When interstitial He in Sc5TaN6 (C2/m) is calculated with r2SCAN, the binding energy of one added He atom is -3.50 eV, the volume that one added He atom takes up is 5.1 Å³ and the change of the cell's net moment with one He atom added is 0.00 μB.